DFT results

orthorhombic LaYCu10 in Pmmm, No. 47 | r²SCAN | resistivity times mean free path along worst axis 16.2 ×10⁻¹⁶ Ω m²
Rh2IrZn8 in Immm | r²SCAN | states at the Fermi level per eV per atom of its element (Rh 4d) 0.34 | states at the Fermi level per eV per atom of its element (Ir 5d) 0.31 | states at the Fermi level per eV per atom of its element (Zn 3d) 0.007
monoclinic Sr2Pd6BiSb in C2/m, No. 12 | r²SCAN | electrons per atom (filled shells, Sb 5s) 1.5 | band centre from the Fermi level (filled shells, Sb 5s) -10.32 eV | electrons per atom (filled shells, Sb 5p) 3.7 | band centre from the Fermi level (filled shells, Sb 5p) -3.57 eV
Y6Sn2ON in Fm-3m | r²SCAN | states at the Fermi level per eV per atom of its element (Y 4d) 0.89 | states at the Fermi level per eV per atom of its element (Sn 5s) 0.025 | states at the Fermi level per eV per atom of its element (Sn 5p) 0.21 | states at the Fermi level per eV per atom of its element (O 2p) 0.080 | states at the Fermi level per eV per atom of its element (N 2p) 0.13